Computed values

When an ordered alloy with C on 1 of 8 N sites in AlN in P6_3mc, no. 186 (wurtzite structure, neutral Al8N7C cell of symmetry Cm, in tension along [0001], other stresses relaxed) is calculated with r2SCAN meta-GGA (remark: the structure may change to another form before the highest stress; the cell distorts with no load, and only one orientation of that was followed), the magnetic moment (per 16-atom cell, at 5.9% tensile strain) is 1 μB, the magnetic moment (per 16-atom cell, at 8.4% tensile strain) is 1 μB, the magnetic moment (per 16-atom cell, at 10.9% tensile strain) is 1 μB, the magnetic moment (per 16-atom cell, at 13.4% tensile strain) is 1 μB and the magnetic moment (per 16-atom cell, at 15.9% tensile strain) is 1 μB.